Relaxed structures from a DFT study of randomly placed Sn atoms on Ir sites in Ir (Fm-3m); 12.0 per 100 lattice sites

They can include metastable forms, forms that only their symmetry keeps from distorting, and reference structures, such as a clean host or a free molecule. Many lattices were held, and may come from another functional. Learned potentials proposed many of the starting structures, and made any amorphous part.

A periodic cell (183 Ir and 25 Sn atoms), relaxed in PBEsol with the lattice free:
208
Lattice="3.9031 -9.7455 9.7257 3.8829 -7.7862 -11.6523 13.6007 5.832 0.0086" pbc="T T T"
Ir 5.795 -7.738 -9.762
Ir 17.418 -3.915 -9.754
Sn 7.849 -5.918 -9.675
Ir 11.65 -5.916 -9.686
Ir 9.692 -3.844 -9.74
Ir 15.499 -1.983 -9.655
Ir 13.601 -3.901 -9.621
Sn 5.806 -9.761 -7.973
Ir 3.816 -7.778 -7.79
Ir 11.666 -7.802 -7.756
Ir 5.826 -5.852 -7.755
Ir 17.44 -5.89 -7.765
Ir 15.522 -0.001 -7.804
Ir 9.718 -9.744 -7.739
Ir 7.812 -7.862 -7.704
Ir 9.758 -5.886 -7.719
Ir 13.634 -5.884 -7.726
Sn 11.654 -3.971 -7.702
Ir 7.799 -3.894 -7.719
Ir 15.541 -3.921 -7.728
Ir 13.657 -1.929 -7.724
Ir 7.816 -5.826 -5.87
Ir 5.795 -3.868 -5.9
Sn 5.848 -11.732 -5.756
Ir 9.729 -11.701 -5.805
Ir 7.89 -9.799 -5.801
Ir 11.676 -9.723 -5.848
Sn 5.821 -7.876 -5.839
Ir 9.747 -7.823 -5.818
Ir 13.593 -7.789 -5.808
Ir 17.441 -7.811 -5.793
Ir 3.874 -5.856 -5.829
Ir 11.677 -5.925 -5.758
Ir 15.541 -5.889 -5.811
Ir 9.728 -3.893 -5.783
Ir 13.672 -3.931 -5.786
Ir 17.395 -3.918 -5.84
Ir 7.722 -1.981 -5.817
Ir 11.708 -1.967 -5.787
Ir 15.553 -1.922 -5.802
Ir 13.594 -0.042 -5.839
Ir 5.773 -1.913 -3.975
Ir 7.768 0.007 -4.023
Ir 7.846 -11.712 -3.876
Ir 11.667 -11.653 -3.91
Ir 15.508 -11.602 -3.861
Ir 9.788 -9.729 -3.91
Ir 13.591 -9.741 -3.884
Ir 17.458 -9.693 -3.858
Ir 7.855 -7.787 -3.928
Ir 15.519 -7.806 -3.921
Ir 9.718 -5.901 -3.927
Ir 13.582 -5.852 -3.895
Ir 17.477 -5.864 -3.874
Sn 5.828 -5.841 -3.881
Ir 3.855 -3.867 -3.877
Ir 7.719 -3.891 -3.928
Ir 11.707 -3.909 -3.932
Ir 15.545 -3.888 -3.87
Ir 13.608 -1.97 -3.886
Ir 11.789 -0.016 -3.884
Ir 13.627 1.952 -3.855
Ir 9.753 -13.617 -3.849
Ir 5.802 -9.749 -3.838
Ir 3.835 -7.819 -3.842
Ir 11.679 -7.808 -3.842
Ir 19.437 -7.807 -3.849
Ir 9.71 -2.021 -3.845
Ir 15.537 -0.043 -3.842
Ir 9.683 -15.552 -1.961
Sn 15.559 -13.728 -1.999
Ir 7.775 -13.56 -1.953
Ir 11.666 -13.65 -1.953
Ir 9.798 -11.656 -1.976
Ir 17.399 -11.683 -1.952
Ir 13.53 -11.637 -1.954
Ir 15.54 -9.649 -1.974
Sn 9.777 -4.048 -1.985
Ir 17.515 -3.902 -1.956
Sn 7.66 -1.839 -2.023
Sn 9.813 0.138 -2.024
Ir 11.742 1.956 -1.962
Ir 5.789 -11.716 -1.926
Sn 19.443 -9.775 -1.909
Sn 7.791 -9.731 -1.94
Ir 11.631 -9.723 -1.939
Ir 5.827 -7.802 -1.912
Ir 9.779 -7.771 -1.91
Ir 13.604 -7.84 -1.932
Ir 17.471 -7.778 -1.919
Ir 7.788 -5.943 -1.895
Ir 11.744 -5.891 -1.931
Ir 3.808 -5.835 -1.947
Sn 15.533 -5.837 -1.91
Ir 1.948 -3.923 -1.939
Ir 13.565 -3.898 -1.925
Ir 15.485 -2.005 -1.926
Ir 3.849 -1.937 -1.939
Ir 11.66 -1.935 -1.883
Ir 5.722 -0.009 -1.898
Ir 13.627 -0.014 -1.911
Ir 13.653 3.866 -1.917
Sn 5.738 -3.929 -1.809
Ir 7.788 -15.631 0.037
Sn 9.665 -13.551 0.028
Ir 7.726 -11.661 0.027
Ir 11.717 -11.649 0.001
Sn 15.557 -11.537 0.02
Ir 9.729 -9.756 0.04
Ir 13.572 -9.687 0.035
Ir 17.542 -9.681 0.041
Sn 3.879 -7.785 0.017
Ir 11.662 -7.781 0.024
Ir 15.527 -7.841 0.034
Ir 19.47 -7.744 0.046
Ir 13.581 -5.875 0.044
Ir 17.509 -5.847 0.046
Ir 7.833 -3.888 0.033
Ir 1.951 -1.964 0.01
Ir 13.603 -1.965 0.015
Ir 3.883 -0.059 -0.007
Ir 0.089 -0.008 -0.015
Ir 7.789 -0.027 0.02
Ir 15.504 -0.031 0.005
Ir 5.808 1.911 -0.042
Ir 13.646 1.916 0.028
Sn 11.612 3.911 -0.003
Ir 5.792 -9.754 0.065
Ir 7.775 -7.77 0.051
Ir 5.875 -5.893 0.068
Ir 9.744 -5.896 0.074
Ir 3.81 -3.926 0.07
Ir 11.749 -3.941 0.055
Ir 15.504 -3.893 0.07
Ir 5.824 -1.96 0.061
Ir 11.764 0.013 0.071
Ir 9.755 1.861 0.082
Sn 9.801 -1.954 0.202
Ir 5.848 -11.633 1.947
Ir 7.801 -9.739 1.934
Ir 11.642 -9.735 1.911
Ir 13.624 -7.772 1.922
Ir 17.482 -7.787 1.912
Ir 15.57 -5.859 1.932
Ir 1.935 -3.962 1.931
Ir 5.843 -3.909 1.942
Ir 3.935 -1.959 1.917
Ir 7.752 -13.645 1.974
Ir 9.725 -11.654 1.96
Ir 13.548 -11.704 1.958
Ir 15.584 -9.702 2.013
Ir 5.864 -7.813 1.988
Ir 9.717 -7.813 1.972
Ir 3.891 -5.811 1.976
Ir 7.777 -5.845 1.963
Ir 11.641 -5.843 1.978
Ir 9.729 -3.933 2.005
Ir 13.599 -3.917 1.971
Ir 17.486 -3.93 1.992
Ir 7.739 -1.982 2.013
Ir 11.747 -1.952 2.02
Ir 15.524 -1.944 1.994
Ir 5.879 -0.057 1.957
Ir 9.734 0.033 2.013
Ir 13.63 0.003 1.969
Ir 11.666 1.897 1.99
Ir 9.72 -9.74 3.831
Ir 11.651 -7.767 3.809
Ir 13.647 -5.844 3.836
Ir 15.555 -3.89 3.798
Ir 7.773 -11.664 3.877
Ir 5.859 -9.753 3.853
Sn 13.642 -9.772 3.892
Ir 7.748 -7.792 3.872
Ir 15.617 -7.76 3.913
Sn 19.432 -7.812 3.904
Ir 3.911 -7.74 3.86
Ir 5.866 -5.859 3.884
Ir 9.72 -5.857 3.886
Ir 17.479 -5.848 3.889
Ir 3.964 -3.916 3.876
Ir 7.784 -3.925 3.875
Ir 11.659 -3.886 3.866
Ir 9.714 -1.961 3.893
Ir 13.624 -1.923 3.923
Ir 11.665 -0.057 3.914
Ir 15.556 -0.02 3.876
Ir 7.715 -9.787 5.841
Sn 9.621 -7.887 5.84
Ir 5.9 -7.778 5.826
Ir 13.651 -7.747 5.779
Ir 3.98 -5.871 5.82
Ir 15.593 -5.933 5.833
Ir 7.748 -5.782 5.822
Ir 9.679 -3.873 5.829
Sn 17.493 -3.877 5.829
Ir 11.602 -1.945 5.812
Ir 15.592 -1.81 5.841
Ir 5.852 -11.678 5.881
Sn 11.66 -5.845 5.863
Sn 13.73 -3.813 5.864
Ir 13.66 -5.885 7.743
Ir 5.855 -9.733 7.813
Ir 11.622 -7.877 7.758
Ir 7.724 -7.785 7.833
Ir 3.947 -7.747 7.768
Ir 9.639 -5.818 7.771
Ir 15.61 -3.884 7.777

A periodic cell (183 Ir and 25 Sn atoms), relaxed in PBEsol with the lattice free:
208
Lattice="3.8829 -7.7839 -11.666 -11.6801 3.886 -7.784 7.7783 11.6634 -3.8763" pbc="T T T"
Ir -1.97 3.886 -21.386
Ir -0.002 5.806 -21.395
Ir -5.834 -1.879 -19.463
Ir -2.042 1.924 -19.518
Ir -3.89 3.881 -19.469
Ir -0.034 3.932 -19.484
Ir 1.902 5.83 -19.468
Ir 5.774 5.835 -19.454
Ir -3.905 0.002 -19.444
Ir -1.944 5.779 -19.407
Ir 0.013 7.776 -19.404
Sn -0.165 1.929 -17.639
Ir -7.776 -1.928 -17.487
Ir -3.955 -1.913 -17.502
Ir -2.024 -0.059 -17.513
Ir -5.838 0.008 -17.502
Ir -3.889 1.934 -17.48
Ir 3.944 1.972 -17.518
Ir 1.837 3.747 -17.466
Ir -2.029 3.909 -17.508
Ir 5.826 3.914 -17.484
Ir -3.922 5.849 -17.475
Ir 0 5.844 -17.53
Sn 3.838 5.795 -17.509
Ir -1.946 7.757 -17.521
Ir 1.921 7.787 -17.477
Ir -0.006 9.722 -17.487
Ir -5.863 -3.891 -17.427
Ir 0.015 0.057 -15.657
Ir -3.911 -3.855 -15.582
Ir 1.92 -1.99 -15.595
Ir -5.85 -1.938 -15.564
Ir -2.015 -1.939 -15.592
Ir -7.761 -0.003 -15.584
Ir -5.807 1.901 -15.556
Ir -2.054 1.927 -15.566
Ir 5.842 1.943 -15.559
Ir 7.748 3.9 -15.571
Ir 1.952 5.84 -15.583
Ir -2.021 5.89 -15.551
Ir -0.015 7.739 -15.574
Ir 3.894 7.839 -15.562
Ir -1.907 9.649 -15.562
Ir 1.919 9.73 -15.588
Ir -0.045 -3.877 -15.53
Ir -3.91 -0.03 -15.55
Ir 3.992 0.024 -15.543
Ir -3.906 3.886 -15.55
Ir 3.925 3.898 -15.51
Sn -0.105 4.024 -15.474
Ir -5.783 5.848 -15.526
Ir 5.856 5.851 -15.505
Ir -3.891 7.803 -15.525
Sn 2.056 1.932 -15.404
Ir 3.886 5.801 -13.659
Ir -3.923 5.861 -13.65
Ir 5.787 7.821 -13.67
Ir -0.047 -5.83 -13.601
Ir 1.904 -3.977 -13.618
Ir -1.978 -3.894 -13.633
Ir -3.913 -1.963 -13.645
Sn 3.877 -1.953 -13.613
Sn -0.024 -1.925 -13.634
Ir 1.944 -0.062 -13.609
Ir -9.603 -0.001 -13.628
Ir -5.849 -0.017 -13.634
Ir -2.016 0.01 -13.629
Ir -7.768 1.911 -13.607
Ir -3.946 1.931 -13.631
Ir -0.116 1.914 -13.645
Ir 4.059 1.918 -13.581
Ir 7.736 1.917 -13.588
Ir 5.866 3.844 -13.621
Ir -5.813 3.889 -13.599
Ir -2.046 3.872 -13.566
Ir 1.963 3.996 -13.597
Ir 7.735 5.894 -13.611
Ir -5.83 7.797 -13.594
Ir -1.95 7.784 -13.611
Sn 1.928 7.756 -13.569
Ir -3.869 9.663 -13.575
Ir -0.061 9.739 -13.627
Ir 3.857 9.719 -13.606
Ir -1.929 11.65 -13.57
Ir 5.861 -0.005 -13.542
Sn 9.645 3.907 -13.538
Ir -0.073 5.873 -13.521
Sn 2.013 1.933 -11.767
Ir 1.912 -5.769 -11.667
Ir 3.878 -3.914 -11.671
Ir -2.006 -1.951 -11.666
Ir -7.785 -0.032 -11.659
Ir -3.921 -0.042 -11.726
Ir -0.051 -0.028 -11.693
Ir -5.865 1.913 -11.709
Ir -2.007 1.928 -11.749
Ir -9.678 1.976 -11.685
Ir -0.03 3.834 -11.733
Ir -7.726 3.862 -11.698
Ir -3.939 3.922 -11.711
Ir -5.858 5.831 -11.686
Ir -2.031 5.835 -11.734
Ir -0.11 7.84 -11.661
Ir 3.963 7.815 -11.683
Ir -1.981 9.733 -11.655
Ir 1.898 9.806 -11.686
Ir -0.001 11.644 -11.652
Ir -0.028 -3.892 -11.643
Ir 1.956 -1.964 -11.577
Ir 5.891 -1.952 -11.607
Ir 3.955 -0.004 -11.603
Ir 5.864 1.948 -11.603
Ir 7.792 3.833 -11.611
Ir 3.887 3.889 -11.649
Ir 1.959 5.775 -11.621
Sn 5.776 5.767 -11.645
Ir 9.753 5.836 -11.605
Ir -3.91 7.757 -11.648
Sn 7.85 7.839 -11.631
Ir -5.82 9.694 -11.596
Ir -3.887 11.651 -11.612
Ir -1.937 13.495 -11.644
Ir -0.001 -1.9 -9.764
Ir -5.892 -0.042 -9.766
Ir 1.929 -0.043 -9.763
Ir -7.784 1.906 -9.773
Ir -9.694 3.839 -9.782
Ir -5.851 3.91 -9.773
Ir -2.074 3.906 -9.782
Ir -3.927 5.831 -9.762
Sn -0.106 5.818 -9.817
Ir 1.993 -3.889 -9.743
Ir 3.929 -1.98 -9.747
Ir -1.995 -0.101 -9.736
Ir 5.892 -0.004 -9.736
Sn -3.915 1.909 -9.721
Sn -0.095 1.872 -9.739
Ir 3.925 1.959 -9.681
Ir 7.802 5.736 -9.718
Ir -7.746 5.864 -9.719
Ir -5.845 7.749 -9.724
Ir -2.018 7.833 -9.71
Sn 2.048 7.834 -9.736
Ir 5.796 7.769 -9.668
Ir -3.906 9.738 -9.696
Ir -0.06 9.728 -9.747
Ir 3.871 9.779 -9.733
Ir 1.891 11.637 -9.698
Ir -1.939 11.664 -9.693
Ir -0.027 13.585 -9.666
Ir 5.826 3.831 -9.648
Ir 1.946 3.893 -9.633
Ir 3.884 5.789 -9.635
Sn -11.586 3.86 -7.884
Sn 7.908 7.704 -7.864
Ir -3.933 7.75 -7.851
Ir -1.959 -1.931 -7.772
Ir 1.997 -1.945 -7.793
Ir -3.902 -0.098 -7.795
Ir 0.028 -0.014 -7.768
Sn 3.914 -0.008 -7.779
Ir -5.891 1.874 -7.79
Ir -1.928 1.936 -7.791
Sn -7.808 3.867 -7.783
Ir -3.928 3.942 -7.798
Ir 3.884 3.851 -7.762
Ir -2.023 5.775 -7.835
Ir 5.836 5.783 -7.762
Ir -5.82 5.857 -7.77
Ir 0.095 7.749 -7.835
Ir -1.933 9.69 -7.795
Sn 5.755 9.845 -7.81
Ir -0.029 11.604 -7.781
Ir 2.005 1.948 -7.708
Ir 2.023 5.827 -7.674
Ir 3.924 7.793 -7.684
Ir 1.962 9.77 -7.735
Ir 3.821 11.722 -7.738
Sn 0.004 3.893 -7.598
Ir 0.038 -1.888 -5.854
Ir -1.914 0.03 -5.897
Sn -3.91 1.954 -5.859
Sn -1.85 7.64 -5.932
Ir 7.765 9.623 -5.901
Ir 1.93 -0.036 -5.825
Ir -0.025 1.869 -5.813
Ir 3.963 1.977 -5.804
Ir -5.879 3.909 -5.828
Ir -1.992 3.93 -5.787
Ir -3.974 5.798 -5.836
Ir 0.093 5.827 -5.756
Ir 3.899 5.771 -5.784
Ir 1.968 7.78 -5.837
Ir 3.814 9.759 -5.758
Ir 5.779 11.711 -5.79
Ir 2.024 3.873 -5.748
Sn 5.789 7.725 -5.682
Ir -0.015 -0.01 -3.855
Ir -1.926 1.928 -3.871
Sn 1.959 1.935 -3.871
Ir -0.038 3.889 -3.931
Ir 2.006 5.816 -3.886
Ir 3.964 3.937 -3.84
Ir 3.827 7.773 -3.828
Ir 5.814 9.744 -3.838
Ir 3.872 5.836 -1.954
Ir -0.01 1.995 -1.938
Ir 1.984 3.9 -1.897

A periodic cell (183 Ir and 25 Sn atoms), relaxed in PBEsol with the lattice free:
208
Lattice="-0.0061 11.6738 -7.7787 -0.0134 -7.7764 -11.6587 -15.5781 -0.0027 -0.0161" pbc="T T T"
Ir -3.872 3.875 -19.402
Ir -3.862 1.948 -17.465
Ir -11.766 1.997 -17.532
Ir -9.694 3.82 -17.515
Ir -13.679 3.88 -17.519
Ir -1.949 3.867 -17.47
Sn -0.02 1.843 -17.406
Ir -7.768 1.934 -17.444
Ir -5.823 3.931 -17.449
Ir -1.996 -1.912 -15.562
Ir -7.749 -0.029 -15.566
Ir -11.735 0.083 -15.584
Ir -9.817 1.99 -15.553
Ir -5.808 1.951 -15.584
Ir -7.787 3.872 -15.614
Ir -3.889 3.895 -15.556
Ir -5.837 -1.925 -15.54
Ir -3.907 -0.002 -15.549
Ir -0.042 -0.023 -15.485
Ir -13.626 1.969 -15.482
Ir -1.998 1.966 -15.493
Ir -11.73 3.829 -15.488
Ir -0.023 3.925 -15.511
Ir -13.709 5.837 -15.524
Ir -9.737 5.764 -15.518
Ir -5.818 5.839 -15.548
Ir -1.965 5.814 -15.533
Ir -5.815 -3.858 -13.656
Ir -1.984 -3.837 -13.698
Sn -11.695 -1.794 -13.724
Ir -11.774 5.843 -13.672
Ir -13.688 -3.767 -13.619
Ir -9.69 -3.837 -13.636
Ir -15.572 -1.913 -13.621
Ir -7.799 -1.904 -13.639
Ir -3.912 -1.915 -13.638
Ir -5.796 -0.002 -13.613
Ir -13.704 0.073 -13.609
Ir -9.712 0.052 -13.643
Ir -1.97 0.06 -13.638
Ir -11.707 1.907 -13.59
Ir -3.886 1.933 -13.606
Sn -7.791 2 -13.607
Ir -0.054 1.979 -13.602
Ir -13.666 3.884 -13.611
Ir -9.866 3.897 -13.582
Ir -5.709 3.876 -13.611
Ir -1.962 3.898 -13.602
Sn -7.704 5.77 -13.609
Ir -3.852 5.824 -13.607
Ir -0.031 5.841 -13.575
Ir -5.719 7.76 -13.6
Ir -1.971 7.768 -13.623
Sn -13.741 -5.817 -11.752
Ir -9.725 -5.899 -11.683
Ir -3.992 -3.865 -11.703
Ir -15.575 -3.793 -11.657
Sn -11.619 -3.798 -11.7
Ir -5.826 -1.893 -11.683
Sn -1.97 -1.946 -11.657
Ir -15.584 0.044 -11.681
Ir -7.763 -0.025 -11.712
Ir -3.912 0.043 -11.664
Ir -13.668 1.939 -11.668
Ir -1.944 1.938 -11.667
Ir -9.867 1.98 -11.673
Ir -5.746 1.957 -11.663
Ir -11.771 3.849 -11.664
Ir -7.764 3.914 -11.651
Ir -3.895 3.881 -11.665
Ir -0.013 3.892 -11.652
Ir -13.679 5.804 -11.679
Ir -5.778 5.815 -11.651
Ir -1.964 5.837 -11.683
Ir -11.819 7.743 -11.704
Ir -7.728 7.773 -11.652
Ir -0.011 7.778 -11.718
Ir -5.794 -5.898 -11.649
Sn -2.027 -5.702 -11.645
Sn -7.792 -3.862 -11.616
Ir -13.712 -1.874 -11.639
Ir -9.728 -1.817 -11.646
Ir -11.749 0.052 -11.622
Sn -9.816 5.864 -11.61
Ir -3.878 7.727 -11.643
Ir -7.802 -5.932 -9.771
Sn -7.862 1.94 -9.809
Ir -13.668 3.889 -9.761
Ir -1.984 3.889 -9.775
Ir -0.041 5.835 -9.794
Ir -5.83 7.722 -9.773
Ir -13.665 7.807 -9.8
Ir -3.878 9.694 -9.76
Ir -3.918 -5.828 -9.691
Ir -13.644 -3.894 -9.722
Ir -9.832 -3.864 -9.72
Ir -5.729 -3.891 -9.74
Ir -3.893 -1.953 -9.719
Ir -15.567 -1.928 -9.67
Ir -11.74 -1.9 -9.723
Ir -7.79 -1.806 -9.713
Ir -13.661 0.014 -9.709
Ir -9.818 -0.006 -9.732
Ir -5.809 -0.033 -9.742
Ir -1.941 0.027 -9.686
Ir -3.849 1.946 -9.734
Ir -0.026 1.917 -9.74
Ir -11.724 1.971 -9.698
Ir -9.793 3.865 -9.699
Ir -5.819 3.922 -9.724
Ir -11.732 5.843 -9.736
Ir -7.743 5.809 -9.679
Ir -3.87 5.814 -9.708
Ir -1.972 7.745 -9.731
Ir -0.045 9.579 -9.749
Ir -11.73 9.706 -9.711
Ir -7.799 9.694 -9.724
Sn -11.632 -5.928 -9.58
Ir -0.012 -5.827 -9.613
Ir -1.951 -3.88 -9.608
Ir -9.728 7.735 -9.612
Sn -7.806 -3.911 -8.017
Sn -0.078 11.544 -7.921
Ir -3.882 -3.89 -7.755
Ir -0.029 -3.894 -7.772
Ir -13.662 -1.947 -7.794
Ir -9.839 -1.898 -7.822
Ir -5.804 -1.936 -7.801
Ir -1.929 -1.936 -7.764
Ir -3.864 -0.062 -7.807
Ir -11.686 0.027 -7.791
Ir -0.02 0.023 -7.76
Ir -7.789 0.053 -7.806
Ir -13.631 1.928 -7.795
Ir -2.024 1.911 -7.781
Sn -0.095 3.819 -7.761
Ir -11.682 3.865 -7.796
Ir -7.808 3.946 -7.781
Ir -3.836 3.929 -7.773
Ir -9.785 5.803 -7.811
Ir -5.819 5.828 -7.776
Sn -13.584 5.918 -7.778
Ir -1.956 5.859 -7.787
Ir -7.79 7.715 -7.797
Ir -3.891 7.733 -7.785
Ir -0.066 7.74 -7.811
Ir -11.669 7.822 -7.82
Ir -13.618 9.677 -7.79
Sn -5.841 9.697 -7.779
Ir -2.059 9.688 -7.808
Ir -9.704 9.762 -7.815
Ir -11.679 11.613 -7.796
Ir -11.719 -3.839 -7.742
Ir -9.748 1.938 -7.734
Sn -5.766 1.95 -7.707
Ir -13.657 -3.899 -5.865
Ir -9.764 -3.894 -5.937
Sn -7.713 -1.975 -5.908
Ir -0.026 -1.992 -5.875
Ir -11.746 -1.937 -5.895
Ir -13.634 -0.016 -5.907
Ir -1.995 -0.008 -5.874
Ir -11.722 1.933 -5.932
Ir -7.812 1.976 -5.853
Ir -13.64 3.922 -5.85
Ir -9.752 3.948 -5.89
Ir -7.715 5.803 -5.858
Ir -3.879 -1.954 -5.843
Ir -9.72 -0.022 -5.823
Ir -5.747 -0.04 -5.813
Ir -0.02 1.912 -5.791
Ir -3.847 1.967 -5.785
Ir -5.813 3.918 -5.804
Ir -2 3.889 -5.783
Ir -11.66 5.819 -5.777
Ir -3.921 5.842 -5.85
Ir -0.051 5.876 -5.818
Ir -2.003 7.74 -5.825
Ir -13.585 7.794 -5.798
Sn -9.734 7.803 -5.843
Ir -5.832 7.759 -5.805
Ir -13.657 -1.969 -3.95
Ir -13.692 5.862 -3.976
Ir -1.994 -2.012 -3.914
Ir -11.739 -0.075 -3.928
Sn -0.075 -0.079 -3.866
Ir -3.904 -0.012 -3.917
Sn -13.569 2.022 -3.865
Sn -9.834 2.017 -3.892
Ir -5.797 2.015 -3.924
Ir -1.983 1.961 -3.887
Ir -7.732 3.927 -3.898
Ir -3.893 3.937 -3.892
Ir -11.694 3.963 -3.928
Ir -0.058 3.959 -3.915
Ir -9.638 5.81 -3.919
Sn -9.864 -2.071 -3.842
Ir -5.748 -1.997 -3.842
Sn -7.64 0.059 -3.81
Ir -13.596 -0.086 -1.991
Ir -2.063 -0.032 -1.999
Ir -3.919 1.967 -1.994
Ir -0.102 1.993 -1.95
Ir -9.73 0.01 -1.928
Ir -5.737 0.026 -1.926
Ir -11.664 1.944 -1.872
Ir -7.718 1.956 -1.905
Ir -7.761 -0.017 -0.044
